Relaxed structures from a DFT study of Al on Hf's site near the interface of monoclinic HfO2(001) on amorphous SiO2

They can include metastable forms and reference structures, such as a clean host or a free molecule. Learned potentials proposed many of the starting structures, and made any amorphous part.

A periodic cell (AlHf99O356Si78, charge +1), relaxed in HSE06:
534
Lattice="11.5873 11.5557 0 -11.3424 11.5557 0 0 0 26.6217" pbc="T T T"
O -3.294 8.727 0.049
O -0.952 1.76 0.09
O 7.928 8.795 0.108
O 3.408 11.191 0.079
O -7.946 11.309 0.085
O -0.834 13.371 0.102
O 0.681 15.607 0.052
O 3.009 20.18 0.075
O 1.326 18.268 0.211
O -5.165 15.737 0.297
O 6.266 15.676 0.313
O 2.833 8.193 0.404
O 0.661 9.265 0.42
O -1.872 5.152 0.475
O -8.581 13.836 0.516
O 2.934 13.768 0.538
O -1.68 16.831 0.518
O 0.723 20.84 0.527
O 5.425 7.033 0.61
O -3.867 11.851 0.6
Al 3.773 6.57 0.678
O -5.98 7.051 0.725
Hf -5.759 11.421 0.72
Hf 5.68 11.366 0.713
O 7.574 11.747 0.651
Hf 3.695 18.327 0.933
Hf -1.361 20.539 0.985
Hf -1.388 9.111 1.092
Hf 0.783 2.183 1.208
Hf 0.926 13.756 1.232
Hf -3.561 16.056 1.239
Hf -3.753 4.437 1.297
Hf 9.241 12.305 1.415
Hf -2.226 12.391 1.418
Hf 4.827 14.711 1.395
Hf -6.607 14.816 1.391
Hf -9.042 10.075 1.541
Hf 0.057 5.504 1.626
Hf 6.749 7.941 1.633
Hf 2.42 10.021 1.647
Hf 0.268 17.123 1.585
O 3.68 5.062 1.706
Hf -4.602 7.987 1.657
O -10.127 11.848 1.776
O 1.332 11.843 1.81
O 8.426 14.197 1.816
O -3.018 14.258 1.826
O 3.758 16.451 1.76
O -0.884 7.312 1.928
O -5.517 9.747 1.906
O 5.827 9.699 1.905
O -0.704 18.886 2.003
O -3.706 6.169 2.442
O -1.345 10.696 2.389
O 10.141 10.666 2.398
O -5.87 13.03 2.358
O 5.608 13.002 2.379
O -3.611 17.719 2.441
O 0.893 3.752 2.508
O 1.042 15.313 2.542
O -8.156 8.352 2.552
O -0.638 1.717 2.73
O 1.552 6.283 2.747
O 8.603 8.649 2.71
O -2.818 8.683 2.736
O -7.563 10.964 2.749
O -0.516 13.289 2.743
O 3.241 8.477 2.782
O 3.873 10.988 2.778
O -5.041 15.575 2.817
O 6.433 15.562 2.845
O 1.806 17.813 2.826
O -1.174 5.081 3.179
O 1.118 9.706 3.223
O 3.664 14.398 3.225
O -7.801 14.469 3.181
O -1.015 16.66 3.22
O -3.201 12.118 3.282
O 8.279 12.093 3.295
O 1.404 21.288 3.27
O -5.551 7.579 3.454
O 5.865 7.558 3.471
Hf 2.63 4.691 3.623
Hf -1.989 6.973 3.719
Hf -6.615 9.35 3.739
Hf -11.117 11.535 3.652
Hf 0.351 11.57 3.677
Hf 7.278 13.82 3.705
Hf -4.199 13.86 3.7
Hf 2.749 16.168 3.701
Hf -1.849 18.521 3.703
Hf 4.838 9.337 3.781
Hf -7.371 12.638 4.002
Hf 4.105 12.605 4.048
Hf -2.82 10.316 4.133
Hf 8.671 10.272 4.106
Hf 1.9 19.476 4.131
Hf -0.591 3.315 4.166
Hf -5.15 5.691 4.181
Hf 1.779 7.931 4.155
Hf -0.478 14.911 4.164
Hf -5.037 17.246 4.173
O 2.07 12.321 4.431
O -9.396 12.362 4.382
O -2.599 3.026 4.507
O 4.314 5.382 4.488
O -0.263 7.561 4.54
O -4.809 10.016 4.482
O 6.675 10.021 4.479
O -2.48 14.587 4.512
O 4.451 16.943 4.48
O -0.112 19.116 4.557
O -0.936 10.572 5.047
O 10.559 10.553 5.045
O -5.485 12.874 5.022
O 5.994 12.869 5.047
O 1.32 3.664 5.064
O -3.24 5.936 5.101
O -7.807 8.253 5.146
O 1.435 15.196 5.102
O -3.129 17.487 5.102
O 3.672 8.238 5.247
O -0.296 1.474 5.329
O -7.09 10.732 5.329
O -0.177 13.029 5.346
O 2.066 6.1 5.366
O -2.517 8.392 5.374
O 4.385 10.727 5.359
O -4.731 15.329 5.379
O 6.74 15.336 5.392
O 2.2 17.634 5.414
O -2.379 19.937 5.37
O -0.961 4.391 5.928
O 1.36 9.008 5.89
O -3.196 11.316 5.933
O 8.294 11.293 5.93
O -7.739 13.616 5.871
O 3.724 13.613 5.903
O 1.495 20.518 5.913
O -5.502 6.603 6.037
O 5.96 6.589 6.05
O -0.84 15.944 5.952
Hf 1.612 1.748 6.274
Hf -2.976 4.053 6.348
Hf -0.612 8.629 6.337
Hf -5.199 10.97 6.304
Hf 6.297 10.957 6.307
Hf 1.725 13.295 6.301
Hf -2.856 15.615 6.347
Hf -0.482 20.173 6.343
Hf 3.932 6.368 6.381
Hf 4.055 17.916 6.381
Hf -8.355 9.66 6.736
Hf -1.438 11.983 6.723
Hf 10.035 11.974 6.715
Hf -6.025 14.316 6.718
Hf 5.448 14.311 6.729
Hf 0.78 5.07 6.767
Hf -3.765 7.358 6.799
Hf 3.118 9.654 6.773
Hf 0.9 16.622 6.793
Hf -3.64 18.904 6.792
O -9.323 11.454 7.024
O 4.379 4.537 7.146
O -4.747 9.133 7.107
O 6.72 9.12 7.111
O 2.149 11.452 7.056
O -2.366 13.799 7.139
O 9.104 13.795 7.131
O 4.5 16.096 7.144
O -0.141 6.864 7.216
O -0.021 18.411 7.233
O -0.587 10.28 7.641
O -0.457 21.833 7.639
O 1.654 3.359 7.69
O -5.138 12.612 7.656
O 6.335 12.605 7.663
O 1.777 14.91 7.714
O -2.893 5.658 7.757
O -7.461 7.963 7.758
O 4.003 7.95 7.808
O -2.768 17.212 7.759
O 0.112 1.293 7.941
O -6.682 10.525 7.924
O 4.791 10.513 7.94
O 2.445 5.917 8.015
O -2.105 8.193 8.028
O 0.228 12.843 7.954
O -4.319 15.181 7.99
O 7.152 15.178 7.994
O 2.576 17.473 8.036
O -1.982 19.748 8.03
O 1.993 9.293 8.5
O -2.516 11.639 8.52
O 8.959 11.64 8.516
O -7.074 13.986 8.526
O 4.405 13.989 8.539
O 2.138 20.865 8.498
O -0.307 4.709 8.591
O -0.183 16.263 8.614
O -4.798 7.038 8.673
O 6.676 7.034 8.681
Hf -5.797 8.811 8.942
Hf -10.373 11.119 8.871
Hf 1.091 11.113 8.883
Hf -3.431 13.429 8.907
Hf 8.04 13.428 8.906
Hf 3.327 4.213 8.967
Hf 5.675 8.803 8.955
Hf 3.449 15.767 8.977
Hf -1.225 6.513 9.061
Hf -1.11 18.067 9.069
Hf -6.643 12.158 9.289
Hf 4.827 12.154 9.292
Hf 0.161 2.899 9.367
Hf -4.361 5.209 9.436
Hf -2.087 9.83 9.365
Hf 9.381 9.831 9.361
Hf 0.281 14.451 9.381
Hf -4.241 16.761 9.437
Hf 2.498 7.552 9.464
Hf 2.612 19.116 9.453
O -4.074 9.538 9.73
O 7.397 9.541 9.734
O -8.636 11.819 9.662
O 2.831 11.809 9.673
O -1.822 2.444 9.866
O 0.53 7.1 9.919
O -1.705 13.99 9.873
O -6.246 16.448 9.864
O 5.222 16.452 9.858
O 0.651 18.662 9.917
O -0.209 10.136 10.204
O -0.082 21.697 10.196
O 2.022 3.188 10.296
O -4.758 12.404 10.254
O 6.713 12.405 10.254
O 2.144 14.74 10.306
O -2.494 5.379 10.383
O -7.038 7.742 10.384
O 4.437 7.74 10.406
O -2.376 16.923 10.379
O 0.468 1.001 10.543
O -6.329 10.234 10.508
O 5.143 10.233 10.519
O -4.006 14.847 10.533
O 7.466 14.852 10.529
O 2.835 5.611 10.625
O 0.591 12.55 10.553
O 2.959 17.161 10.63
O -1.769 7.92 10.723
O -1.648 19.469 10.729
O 2.117 8.837 11.101
O -2.496 10.955 11.137
O 8.973 10.957 11.134
O -7.026 13.184 11.065
O 4.442 13.179 11.067
O 2.233 20.39 11.101
O -0.209 3.883 11.241
O -0.092 15.425 11.252
O -4.745 6.124 11.507
Hf -9.023 12.774 11.527
Hf 2.445 12.769 11.533
O -4.621 17.676 11.519
Hf -2.242 3.633 11.585
Hf 4.716 5.927 11.628
Hf -4.404 10.465 11.604
Hf 7.065 10.467 11.608
Hf -2.129 15.181 11.587
Hf 4.834 17.483 11.622
Hf 0.113 8.255 11.708
Hf 0.236 19.806 11.71
Hf -0.711 11.538 11.838
Hf 10.758 11.539 11.827
Hf -5.216 13.76 11.8
Hf 6.255 13.762 11.793
Hf -7.613 9.47 11.897
Hf 3.857 9.472 11.906
Hf 1.555 4.601 12.028
Hf 1.675 16.151 12.029
O -8.448 11.143 12.335
O 3.017 11.143 12.348
Hf -3.059 7.038 12.393
O -3.942 8.766 12.376
O 7.52 8.768 12.381
Hf -2.936 18.597 12.403
O -6.332 15.416 12.493
O 5.134 15.423 12.475
O 1.462 6.878 12.57
O 1.583 18.423 12.562
O -0.451 9.839 12.71
O -0.33 21.395 12.7
O 2.543 2.9 12.848
O -1.713 13.206 12.804
O 9.762 13.217 12.785
O 2.666 14.452 12.847
O -4.144 12.232 12.881
O 7.333 12.236 12.874
O -7.464 7.707 12.991
O 4.007 7.712 13.001
O -3.729 14.63 13.043
O 7.739 14.634 13.037
O -2.115 4.951 13.086
O -6.014 10.516 13.08
O 5.454 10.522 13.089
O -2.005 16.515 13.071
O -0.987 7.079 13.176
O -10.653 12.207 13.151
O 0.804 12.209 13.163
O -0.86 18.632 13.18
O 3.285 5.395 13.262
O 3.407 16.944 13.262
Si 4.123 14.68 13.535
O 0.468 4.784 13.645
Si 2.717 6.887 13.587
O -6.572 13.161 13.608
O 4.905 13.172 13.594
Si 8.377 13.269 13.639
Si -7.346 14.674 13.551
O 0.586 16.335 13.645
Si 2.835 18.435 13.582
Si -3.101 13.263 13.652
Si -0.879 5.59 13.937
Si -0.764 17.137 13.928
Si -6.316 11.61 14.237
Si 5.153 11.626 14.235
O 1.603 9.828 14.271
O 1.715 21.368 14.26
O -3.423 6.929 14.364
O -3.275 18.502 14.379
Si -10.647 11.273 14.462
Si 0.815 11.28 14.477
O 4.042 15.102 15.045
O 2.31 7.409 15.063
O -7.55 11.045 15.068
O -0.685 11.005 15.08
O 10.777 11.013 15.053
O 3.918 11.086 15.081
O -7.43 15.106 15.06
O 2.414 18.951 15.056
O -3.16 13.237 15.274
O 8.333 13.245 15.26
O -5.216 11.801 15.391
O 6.262 11.827 15.377
O -1.043 5.402 15.54
Si 1.624 8.802 15.536
O -0.962 16.914 15.52
Si 1.722 20.342 15.528
O -2.491 9.078 15.57
O 8.945 9.122 15.586
O -9.837 11.946 15.715
O 1.621 11.964 15.727
Si -3.267 7.653 15.777
Si -3.117 19.221 15.796
O 0.176 20.192 15.948
O 0.082 8.635 15.958
Si -1.107 9.748 16.024
Si -0.995 21.327 16.015
Si -4.463 12.934 16.244
Si 7.024 12.957 16.224
Si -8.574 11.105 16.297
Si 2.893 11.138 16.308
O -4.719 7.901 16.42
O 6.143 14.315 16.43
O 6.776 7.825 16.468
O -5.36 14.28 16.46
Si -6.75 15.128 16.512
Si 4.75 15.158 16.479
O -9.018 9.577 16.669
O 2.462 9.605 16.678
O 4.911 16.731 16.786
O 4.772 5.135 16.858
O -2.501 6.84 16.981
O -2.288 18.454 16.984
Si -1.241 5.841 17.08
Si -1.086 17.386 17.055
O -1.228 10.267 17.533
O 10.264 10.325 17.512
O -7.847 14.491 17.499
O 3.669 14.536 17.489
O 0.3 18.07 17.529
O 0.077 6.608 17.616
O 4.544 7.715 17.625
O -7.942 11.849 17.568
O 3.514 11.89 17.581
O -6.896 7.706 17.698
O -4.137 12.321 17.702
O 7.34 12.338 17.681
Si -5.387 8.317 17.812
Si 6.045 8.329 17.797
O 6.293 9.916 17.842
Si 4.151 6.17 17.942
Si 4.321 17.698 17.949
O -5.16 9.9 17.951
O 2.563 6.027 18.067
O -1.448 4.655 18.21
O -1.344 16.226 18.197
O 2.747 17.517 18.15
Si -8.292 13.217 18.365
Si 3.202 13.278 18.362
O 1.478 1.664 18.693
Si 7.027 11.084 18.686
O 1.627 13.331 18.68
Si 1.168 6.391 18.774
Si -4.426 11.097 18.752
Si 1.315 17.904 18.763
Si -1.387 10.592 19.089
Si 10.053 10.574 19.077
O -4.79 7.658 19.184
O 6.548 7.759 19.245
O 4.846 5.749 19.336
O 8.451 10.665 19.346
O 5.093 17.197 19.275
O -2.981 10.712 19.398
O -0.576 11.944 19.407
O 10.828 11.925 19.478
O 1.437 19.273 19.589
Si -0.747 4.369 19.675
O 0.651 5.187 19.718
O 1.33 7.729 19.652
O -7.397 13.267 19.69
O 4.11 13.322 19.681
Si -0.674 15.942 19.673
O 0.727 16.753 19.734
O 5.949 11.405 19.84
Si 0.508 13.059 19.818
Si 0.37 1.449 19.856
O -5.483 11.441 19.922
O -0.613 20.928 19.934
O -0.434 2.83 19.993
O -0.696 9.423 19.985
O -0.353 14.401 19.987
Si -5.315 6.406 20.053
Si 6.035 6.5 20.117
O -4.089 5.407 20.321
O -4.064 17.067 20.337
Si 0.761 8.946 20.515
O -9.666 10.11 20.451
O 1.851 10.152 20.454
Si 0.838 20.452 20.484
Si -6.557 12.349 20.707
Si 4.964 12.374 20.658
O -1.664 4.851 20.923
O -1.635 16.414 20.887
O -10.173 12.541 21.209
O 1.321 12.599 21.164
Si -3.128 4.994 21.545
O -5.974 6.81 21.49
O 3.824 11.592 21.538
O 5.997 13.283 21.489
Si -3.088 16.596 21.53
O 5.395 6.87 21.572
Si -9.294 11.215 21.587
Si 2.223 11.298 21.552
O -7.689 11.522 21.558
O -5.619 13.317 21.578
O 5.373 15.74 22.017
O 0.688 19.982 22.032
O 0.641 8.514 22.084
O -3.7 15.193 22.123
O -6.257 15.804 22.053
O 7.893 15.151 22.192
Si 6.393 14.541 22.391
Si -5.196 14.621 22.395
Si 5.173 17.247 22.572
Si 4.98 5.75 22.663
O -3.154 6.204 22.658
O -3.069 17.756 22.684
O -9.791 10.577 23.017
O 1.737 10.711 23.005
O 3.684 17.36 23.116
O 3.534 5.962 23.309
Si 0.878 9.387 23.417
Si 0.854 20.832 23.394
O -5.439 5.856 23.858
Si -4.065 6.658 23.924
O 6.184 13.978 23.906
O -5.335 14.139 23.943
O -5.332 17.355 23.904
O -0.606 21.252 23.927
Si -3.947 18.145 24.001
O -0.558 9.717 24.077
O 1.64 4.55 24.18
O -4.326 8.213 24.204
O 7.078 8.141 24.265
O 10.271 12.134 24.317
O -1.124 12.2 24.315
O -0.155 2.779 24.377
O -0.089 14.515 24.417
O 1.846 16.2 24.354
O -3.082 10.376 24.487
O 8.251 10.364 24.498
Si 3.059 5.149 24.626
O -0.892 5.193 24.605
O 1.654 8.547 24.577
O 3.664 12.909 24.612
O -7.824 13.047 24.606
Si 3.357 16.683 24.558
O 1.459 19.936 24.596
Si -1.563 10.73 24.818
Si 9.789 10.661 24.788
O -0.606 17.031 24.759
Si 4.931 13.923 24.905
O 4.263 15.383 24.922
Si 0.322 4.183 24.977
Si -6.568 14.058 24.953
O -7.263 15.52 25.073
Si 0.475 15.886 25.067
Si -0.341 1.446 25.212
Si -0.216 13.148 25.212
O -3.288 6.162 25.273
Si -4.082 9.392 25.302
Si 7.248 9.377 25.309
O -3.169 17.568 25.302
Si -1.786 5.926 25.689
O 5.924 10.166 25.741
O -10.186 12.498 25.705
O 1.266 12.603 25.701
O 3.601 17.716 25.716
O -5.394 10.138 25.808
Si -1.631 17.748 25.771
O 2.846 6.093 25.887
O -0.931 7.392 25.967
Si -8.553 12.627 25.994
Si 2.899 12.56 26.001
O -1.179 19.252 26.014
Si 1.496 8.185 26.127
Si 1.502 19.752 26.194
O 0.392 6.845 26.27
O -1.439 10.737 26.435
O 9.967 10.695 26.404
O 5.334 13.333 26.383
O -6.144 13.421 26.397
O 0.537 4.08 26.605
